DFT results

[r²SCAN] intermetallic Ti₃MoAl₈ [Imm2]: density of states within about 0.4 eV of the Fermi level = 0.511 states/eV per atom